Calculated properties

Within a mean-field microkinetic model on optB88-vdW//rev-vdW-DF2 (worse than guessing on published processes), thermal-mode ALD Ir on Ir(111) (precursor: Ir(2,4-pentanedionate)(CO)2, co-reactant: HCOOH) (doses: 10 Pa for 2 s then 100 Pa for 10 s, with 5 s purges, acac: acetylacetonate) (remark: this model missed its lab check; the model has no sink for the precursor's carbon, so any that stays limits growth; unlimited, CVD-like growth from an endless supply of gas, with solid C favoured) is found to have a net GPC (Ir, 400 °C) of 9.6 atoms/nm². Within a mean-field microkinetic model on optB88-vdW//rev-vdW-DF2 (worse than guessing on published processes), thermal ALD of IrSi on Si-terminated IrSi(011) (axes b < a < c) from Ir(C2H4)2Cp, then SiH2Cl2 (doses: 10 Pa for 2 s then 100 Pa for 10 s, with 5 s purges) (remark: this model missed its lab check; growth from the precursor alone may be false; the model has no sink for the precursor's carbon, so any that stays limits growth; some by-products' volatility is assumed; self-limited growth; the amount may depend on the film's assumed reach) is found to have a net GPC (Ir, 400 °C) of 6.7 atoms/nm² and a net GPC (Si, 400 °C) of 8.8 atoms/nm².